Simulation summary

* aqueous [IrCl4(H2O)2] complex, octahedral, doublet: ωB97M-V/SMD//B3LYP-D4 with no outer waters lowest Ir–Cl Wiberg bond index 0.63, largest Ir–Cl Wiberg bond order 0.70, Ir–O(H2O) WBI 0.29